{"formula": "C diffusion along the Σ9 (114)[1-10] symmetric tilt grain boundary in fcc Cu", "xc": "RPBE", "remark": "the same calculation in r2SCAN missed its lab check", "solute segregation energy from the preferred site in bulk copper (negative for binding) [eV]": -0.37}